Calculations on an O atom (bonded to 1 In, 1 Ga and 1 Zn at 1.81 to 2.03 Å) in amorphous InGaZnO4 cooled from the melt at 3 K/ps (quenched, defect-free, sample ID 4) with HSE06 on r2SCAN geometries (remark: such values missed their lab check; a learned potential made the glass) yield a ¹⁷O QCC (C_Q) of 5.68 MHz.